Crystal & System & Method & Remark & Result \\
\hline
the gas-phase dissociation La(vinyl)Cl2⁺ (rearranged) → La(vinyl)Cl + Cl⁺ & - & ωB97M-V//ωB97X-D3(BJ) & not checked against measurements & ΔE of dissociation at 0 K 10.12 eV \\
clean W(110) & reaction [C2H5O]* + Ru(EtCp)2 → EtCp* + [C2H5O]Ru(EtCp) (Ru(EtCp)2 = bis(ethylcyclopentadienyl)ruthenium) at a full inhibitor layer of ethanol (bound by EtOH → C2H5O* + ½ H2; 6.7 per nm²), less one molecule per cell,, 1.48 nm² cell & optB88-vdW//r²SCAN+rVV10 & not checked against measurements; an inhibitor lifts off the surface, over an unknown barrier; includes a rearrangement of the surface; the reference layer relaxed to a lower form; the top may be a constrained point on the way into the layer & TS energy relative to separated reactants 2.45 eV \\
capacitor at V = 0 (film: wurtzite Al$_{0.67}$Sc$_{0.33}$N (0001), both electrodes: NbN (111) with N termination) & 8 cation planes thick, ordered alloy with zigzag chains of the rarer cation, rock-salt NbN strained to fit the film, abrupt single-domain model & TASK on r²SCAN+rVV10 geometries & the same calculation in HSE06 missed its lab check; the electrode is strained by up to 5.0%; an electrode reconstructed & electron barrier height for polarization directed away from the interface 2.03 eV; Φ$_{n}$ (P pointing toward the interface) 1.93 eV; hole barrier Φ$_{h}$ at the interface with negative bound polarization charge 1.95 eV; p-type SBH (polarization into the interface) 2.05 eV \\
OSG (SiCOH) with two methyl groups per three Si atoms (modeled as Si$_{27}$C$_{18}$O$_{45}$H$_{54}$) & reaction Si-CH3 + HF → Si-F + CH4 of one molecule with one Si-CH3 bond, lowest found in a search over such bonds & rev-vdW-DF2 on r²SCAN+rVV10 geometries & barely checked against measurements; the glass is a bond-switching model; probably about 0.2 eV too low, to judge by coupled cluster on molecules & transition state energy E$_{TS}$ (referenced to the free gas and pristine glass) 1.29 eV \\
wurtzite Ga$_{0.833}$In$_{0.167}$N, 180° domain wall, (10$\bar{1}$0) wall plane & the zigzag inversion boundary IDB*, one random arrangement of 216 sites & HSE06 on r²SCAN+rVV10 geometries & not checked against measurements & σ$_{DW}$ 280 mJ/m²; mean energy barrier for one-step propagation of a planar domain wall 552 mJ/m² \\
HfO$_{2}$:Al (Pca2₁, 6.25% cation-site substitution, 1.56% of O sites vacant for charge balance) & (111) film at -1% biaxial strain, one quasi-random Hf30Al2O63 cell, lowest unconstrained path found for polarization reversal in 32 formula units & r²SCAN+rVV10 & not checked against measurements; the saddle is unconfirmed & barrier height for polarization switching 22.7 meV per formula unit \\
(2×1)-reconstructed Si(100) with OH/H-capped dimers (one of each per dimer), every OH on the same side of the row & etch step (*Si)2(*SiH)Si(OH) + HF(g) + HF(g) → (*Si)(*SiH)SiF(OH) + *SiH + HF(g) (HF breaking the Si-Si back bond, with a second HF as the proton's relay), 1.18 nm² cell & ωB97M-V//r²SCAN+rVV10 & not checked against measurements & E$_{ads}$ of both molecules together before reaction (negative if bound) -1.33 eV; ΔE$_{r}$ from isolated reactants to desorbed products -1.01 eV; reaction energy before product desorption, relative to the separated reactants -1.30 eV; desorption energy (E$_{des}$) of the gas-phase product 0.28 eV \\
gas-phase dissociative ionization e⁻ + FeCp → Fe + Cp⁺ + 2 e⁻ & - & r²SCAN-D4//ωB97X-D3(BJ) & not checked against measurements; a ground state's spin is unsure & thermodynamic threshold energy at 0 K 11.09 eV \\
amorphous In-Ga oxide (In:Ga = 1:1) & O atom (neighbours In at 2.11 Å (which has 5 O), In at 2.14 Å (6 O), In at 2.19 Å (5 O), In at 2.55 Å (5 O); 3.18 Å from the defect) at an O vacancy holding one H (charge +1; as H on metal; the missing O was bonded to 3 In; nearest metals In at 2.0 Å, In at 2.2 Å, In at 2.5 Å, Ga at 3.4 Å and In at 3.4 Å) & LAK ΔSCF on r²SCAN geometries & not checked against measurements; a learned potential made the glass; without the cell's charged background, about 0.2 eV higher per unit of positive charge & O 1s core-level binding energy shift relative to the O average in the defect-free film 0.10 eV \\
oxygen interstitial (O_i) in a-In-Ga-Zn-O with In:Ga:Zn = 1:3:6 & at a site where it rests at charge 0 as a peroxide ion, with O bonded to Ga at 1.88 Å, Zn at 2.04 Å, and O bonded to Ga at 1.99 Å, Zn at 2.00 Å, Fermi level at the conduction band minimum, against ½O2 & HSE06 (relaxed in HSE06) & a learned potential made the glass; not checked against measurements, and a related check on crystals missed; one site in one model & charged-state formation energy (q = 0) 1.21 eV; charged-state formation energy (q = -2) -1.03 eV \\
rutile SnO$_{2}$ & Ta$_\text{Sn}$-V$_\text{Sn}$ associate, charge -3, atom: O with 2 Sn at 1.92 to 1.95 Å, 2.2 Å from the defect & r2SCAN meta-GGA & - & QTAIM atomic charge of O in the ground state -1.24 e; Bader charge difference Δq of O (defective minus pristine crystal) 0.05 e \\
HfO$_{2}$:La (Pca2₁, 6.25% cation-site substitution, 1.56% of O sites vacant for charge balance) & (111) film at 0% biaxial strain, one quasi-random Hf30La2O63 cell, single domain, axis 1 the long one and 3 along the polarization as counted from fluorite & DFT-LDA & not checked against measurements & substrate-clamped piezoelectric constant d$_{33}$,f in the out-of-plane direction -2.37 pm/V \\